r2SCAN+rVV10 predicts that the ligand transfer F* + BF2Cl → Cl* + BF3, which hands Cl to a top Li atom (originally bonded to 5 F) on LiF(100) (1.18 nm² cell) (remark: the saddle may be that of another motion) has a Cl-Li separation at the saddle point (bond formed in the reaction) of 2.53 Å, a B-F separation at the saddle point (bond formed in the reaction) of 1.36 Å, a B-Cl separation at the saddle point (bond broken in the reaction) of 3.66 Å, a length of the shortest of 5 scissile F-Li bonds in the transition-state geometry of 2.28 Å, a F–Li separation at the saddle point (longest of 5 bonds broken in the reaction) of 2.91 Å and a lower bound for the TS imaginary mode (magnitude) of 107 cm^-1.